First-principles data

Crystal & Space group & Functional & Result \\
\hline
La$_4$NNi$_2$ & C2/m, No. 12 & r²SCAN & modulus of the nitrogen nuclear quadrupole coupling e²Qq/h 0.176 MHz; maximum nitrogen nuclear quadrupole resonance (NQR) frequency 0.163 MHz \\
BNi$_2$Zn & C2/m, No. 12 & r²SCAN & modulus of the boron nuclear quadrupole coupling e²Qq/h 0.364 MHz; maximum boron nuclear quadrupole resonance (NQR) frequency 0.184 MHz \\
Br$_2$H$_3$I & Cmc2$_1$, No. 36 & r²SCAN+rVV10 & modulus of the bromine nuclear quadrupole coupling e²Qq/h 465 MHz; maximum bromine nuclear quadrupole resonance (NQR) frequency 233 MHz \\
AlPt$_2$Sc & Pmmm, No. 47 & r²SCAN & modulus of the aluminum nuclear quadrupole coupling e²Qq/h 0.526 MHz; maximum aluminum nuclear quadrupole resonance (NQR) frequency 0.144 MHz \\
ordered SrZn$_2$In$_{0.5}$Al$_{1.5}$ & P$\bar{4}$m2, No. 115 & r²SCAN & modulus of the indium nuclear quadrupole coupling e²Qq/h 110 MHz; maximum indium nuclear quadrupole resonance (NQR) frequency 18.3 MHz \\
ZrPdZn & Immm & r²SCAN & modulus of the palladium nuclear quadrupole coupling e²Qq/h 151 MHz; maximum palladium nuclear quadrupole resonance (NQR) frequency 44.9 MHz; main component V$_{zz}$ of the EFG tensor at Zn 5.57 ×10²¹ V/m²; Zn quadrupolar asymmetry parameter η$_Q$ 0.26; modulus of the zinc nuclear quadrupole coupling e²Qq/h 16.4 MHz; maximum zinc nuclear quadrupole resonance (NQR) frequency 4.87 MHz \\
Bi$_2$ClO$_4$Tl & P4/mmm, No. 123 & r²SCAN & modulus of the oxygen nuclear quadrupole coupling e²Qq/h 2.13 MHz; maximum oxygen nuclear quadrupole resonance (NQR) frequency 0.585 MHz \\
ordered Ba$_{0.5}$Ca$_{0.5}$Ge$_2$ & Immm, No. 71 & r²SCAN & modulus of the calcium nuclear quadrupole coupling e²Qq/h 1.67 MHz; maximum calcium nuclear quadrupole resonance (NQR) frequency 0.330 MHz; main component V$_{zz}$ of the EFG tensor at Ge 7.60 ×10²¹ V/m²; Ge quadrupolar asymmetry parameter η$_Q$ 0.73; modulus of the germanium nuclear quadrupole coupling e²Qq/h 36.0 MHz; maximum germanium nuclear quadrupole resonance (NQR) frequency 5.73 MHz \\
Al$_2$MgZn$_4$ & I4/mmm, No. 139 & r²SCAN & modulus of the zinc nuclear quadrupole coupling e²Qq/h 3.35 MHz; maximum zinc nuclear quadrupole resonance (NQR) frequency 0.989 MHz; main component V$_{zz}$ of the EFG tensor at Al -1.60 ×10²¹ V/m²; Al quadrupolar asymmetry parameter η$_Q$ 0.00; modulus of the aluminum nuclear quadrupole coupling e²Qq/h 5.67 MHz; maximum aluminum nuclear quadrupole resonance (NQR) frequency 1.70 MHz \\
Al$_3$Co$_2$Ti & P4/mmm, No. 123 & r²SCAN & modulus of the cobalt nuclear quadrupole coupling e²Qq/h 10.5 MHz; maximum cobalt nuclear quadrupole resonance (NQR) frequency 2.24 MHz \\
B$_{22}$H$_2$Li$_2$O$_{43}$Sr$_8$ & P$\bar{1}$, No. 2 & r²SCAN & modulus of the hydrogen nuclear quadrupole coupling e²Qq/h 0.308 MHz; maximum hydrogen nuclear quadrupole resonance (NQR) frequency 0.234 MHz \\
Zn2InGaO5 & P63/mmc & r²SCAN & modulus of the indium nuclear quadrupole coupling e²Qq/h 137 MHz; maximum indium nuclear quadrupole resonance (NQR) frequency 22.8 MHz; main component V$_{zz}$ of the EFG tensor at Ga -5.29 ×10²¹ V/m²; Ga quadrupolar asymmetry parameter η$_Q$ 0.00; modulus of the gallium nuclear quadrupole coupling e²Qq/h 21.9 MHz; maximum gallium nuclear quadrupole resonance (NQR) frequency 10.9 MHz \\